First-principles data

r2SCAN+rVV10 and r2SCAN predicts that InGa2As3 [Cc] has a largest longitudinal e of 0.17 C/m², a largest longitudinal d of 1.7 pC/N, a largest shear d of 3.0 pC/N, a size of hydrostatic d of 0.0 pC/N, a largest longitudinal g of 13.4 mV m/N and a largest thickness coupling k2 of 0.2 %. HSE06 + spin-orbit coupling gives holes in Ba8HfTi7O24 [I4mm] a Seebeck coefficient at 900 K (doping 1e+18 per cm³) of 755 μV/K, a Seebeck coefficient at 900 K (doping 1e+19 per cm³) of 557 μV/K, a Seebeck coefficient at 900 K (doping 1e+20 per cm³) of 359 μV/K and a Seebeck coefficient at 900 K (doping 1e+21 per cm³) of 167 μV/K. r2SCAN+rVV10 predicts that AgBaBiS3 [#11] has a rms displacement at 298 K (Bi, a) of 0.117 Å, a rms displacement at 298 K (Bi, b) of 0.109 Å, a rms displacement at 298 K (Bi, c) of 0.120 Å, a rms displacement at 298 K (S, a) of 0.114 Å, a rms displacement at 298 K (S, b) of 0.103 Å and a rms displacement at 298 K (S, c) of 0.107 Å. HSE06 gives spinel HgIn2S4 an electronic permittivity of 7.13, a refractive index of 2.67, a birefringence of 0.000, a reflectance below the gap of 0.207 and an electronic polarisability of 26.3 Å³ per formula unit.